{"formula": "Sn3Ge4Se7", "sg": "C2/m, No. 12", "xc": "DFT-PBE", "crystal density [g/cm3]": 5.737, "mean nearest-neighbour distance [Å]": 2.844, "cell parameter a [Å]": 17.97, "b [Å]": 4.114, "c-axis lattice parameter [Å]": 10.14, "conventional unit cell angle β [deg]": 112.2}
{"formula": "AuGaS2", "sg": "R-3m, No. 166", "xc": "DFT-PBEsol", "crystal density [g/cm3]": 6.933, "mean nearest-neighbour distance [Å]": 2.318, "cell parameter a [Å]": 3.580, "c-axis lattice parameter [Å]": 21.41, "average Ga-site bond length (6 nearest neighbors) [Å]": 2.437}
{"formula": "Sc2SeTe2", "sg": "R-3m, No. 166", "xc": "PBE+D3(BJ)", "crystal density [g/cm3]": 5.435, "mean nearest-neighbour distance [Å]": 2.816, "cell parameter a [Å]": 3.931, "c-axis lattice parameter [Å]": 29.05, "average Sc-site bond length (6 nearest neighbors) [Å]": 2.816}
{"formula": "ScAlN2", "sg": "Pmn21, No. 31", "case": "Pm-type order, 50% pairs of dissimilar atoms", "xc": "DFT-PBE", "crystal density [g/cm3]": 3.397, "mean nearest-neighbour distance [Å]": 1.952}
{"formula": "YAlO3", "sg": "Cc, No. 9", "xc": "DFT-PBE", "crystal density [g/cm3]": 3.607, "mean nearest-neighbour distance [Å]": 1.840, "cell parameter a [Å]": 9.990, "b [Å]": 5.694, "c-axis lattice parameter [Å]": 5.598, "conventional unit cell angle β [deg]": 108.6, "experiment": "YAlO3 (Pnma): density 5.37 g/cm³ (298 K, Ce-activated)"}
{"formula": "ZrHf2C3", "sg": "P-3m1, No. 164", "xc": "DFT-PBEsol", "crystal density [g/cm3]": 10.82, "mean nearest-neighbour distance [Å]": 2.309, "cell parameter a [Å]": 3.272, "c-axis lattice parameter [Å]": 8.013, "average Hf-site bond length (6 nearest neighbors) [Å]": 2.306}
{"formula": "Fe2IrGa", "sg": "Fm-3m, No. 225", "xc": "DFT-PBEsol", "crystal density [g/cm3]": 12.32, "mean nearest-neighbour distance [Å]": 2.538, "cell parameter a [Å]": 5.861, "average Ir-site bond length (8 nearest neighbors) [Å]": 2.538}
{"formula": "MgCdNF", "sg": "P-6m2", "case": "at 5 GPa", "xc": "DFT-PBEsol", "crystal density [g/cm3]": 5.072, "mean nearest-neighbour distance [Å]": 2.168, "d_avg (Mg site to first-shell neighbours) [Å]": 2.168}
{"formula": "HgFe2S4", "sg": "Fd-3m, No. 227", "xc": "DFT-PBEsol", "crystal density [g/cm3]": 6.217, "mean nearest-neighbour distance [Å]": 2.295, "cell parameter a [Å]": 9.800, "average Fe-site bond length (6 nearest neighbors) [Å]": 2.265}
{"formula": "CaCl2", "sg": "Fm-3m, No. 225", "case": "(001) plane strained biaxially by +1%", "xc": "DFT-PBEsol", "crystal density [g/cm3]": 2.495, "mean nearest-neighbour distance [Å]": 2.884, "distance from chlorine to the closest atom in its first coordination shell [Å]": 2.884, "d_max from Cl to its first coordination shell [Å]": 2.884, "perpendicular strain ε_⊥ along the (001) normal [%]": -0.357, "experiment": "unstrained CaCl2 (hydrophilite, Pnnm): density 2.15 g/cm³"}
{"formula": "cubic perovskite BaTiO3", "xc": "DFT (LDA)", "crystal density [g/cm3]": 6.274, "mean nearest-neighbour distance [Å]": 2.140, "cell parameter a [Å]": 3.952, "minimum pair distance r_min around Ti sites [Å]": 1.976, "experiment": "density 6.02 g/cm³ (cubic), a = 4 Å (cubic perovskite, high-temperature paraelectric phase)"}
{"formula": "Ti2N2IBr", "sg": "Pmm2", "xc": "PBE+D3(BJ)", "crystal density [g/cm3]": 4.754, "mean nearest-neighbour distance [Å]": 2.238, "cell parameter a [Å]": 3.419, "b [Å]": 3.942, "c-axis lattice parameter [Å]": 8.566, "average I-site bond length (2 nearest neighbors) [Å]": 2.795}
{"formula": "HfZrS4", "sg": "Pmmn, No. 59", "xc": "DFT-PBE", "crystal density [g/cm3]": 5.338, "mean nearest-neighbour distance [Å]": 2.541, "cell parameter a [Å]": 4.393, "b [Å]": 4.397, "c-axis lattice parameter [Å]": 12.82, "average S-site bond length (2 nearest neighbors) [Å]": 2.541}
{"formula": "cadmoselite (CdSe)", "xc": "DFT-PBEsol", "crystal density [g/cm3]": 5.671, "mean nearest-neighbour distance [Å]": 2.629, "cell parameter a [Å]": 4.296, "c-axis lattice parameter [Å]": 7.013, "average Cd-site bond length (4 nearest neighbors) [Å]": 2.630, "experiment": "density 5.67 g/cm³ (hexagonal), a = 4.299, c = 7.01 Å (wurtzite, 298 K)"}
{"formula": "TiNbC2", "sg": "P4/mmm, No. 123", "xc": "DFT-PBE", "crystal density [g/cm3]": 6.356, "mean nearest-neighbour distance [Å]": 2.200, "cell parameter a [Å]": 3.128, "c-axis lattice parameter [Å]": 4.400, "average Nb-site bond length (6 nearest neighbors) [Å]": 2.208}
{"formula": "PbZnSSe", "sg": "R3m, No. 160", "xc": "DFT-PBEsol", "crystal density [g/cm3]": 7.234, "mean nearest-neighbour distance [Å]": 2.660, "cell parameter a [Å]": 3.888, "c-axis lattice parameter [Å]": 20.18, "average Zn-site bond length (6 nearest neighbors) [Å]": 2.649}